First-principles data

According to DD-PBE0, a substitutional fluorine impurity (F_O) in amorphous InGaZnO₄ prepared by melt quenching at 3 K/ps (on the oxygen site formerly bound to zinc at 1.96 Å, gallium at 2.02 Å and indium at 2.19 and 2.26 Å) (remark: a learned potential made the glass; not checked against measurements; one site in one model) has a (+/-) thermodynamic transition level below the conduction band edge of -0.21 eV.